We ran DD-PBE0 on HSE06 geometries on Tc replacing Ga in monoclinic Ga₂O₃ (charge +2, spin 1, on the Ga site with 6 O at a mean 2.00 Å, about C1 symmetry, nucleus: Ga with 4 O at 1.82 to 1.87 Å, 3.39 Å from the atom with the most spin) and found that its CQ(⁶⁹Ga) is 21.2 MHz and its atomic spin population (Voronoi partitioning) is 0.006 electrons.
We ran DD-PBE0 on HSE06 geometries on Ca on Ga's site next to In on Ga's site in wurtzite GaN (P63mc) (charge 0, spin 1/2, about C1 symmetry, nucleus: Ga with 4 N at 1.93 to 1.96 Å, 1.96 Å from the atom with the most spin) and found that its CQ(⁶⁹Ga) is 20.7 MHz and its atomic spin population (Voronoi partitioning) is -0.007 electrons.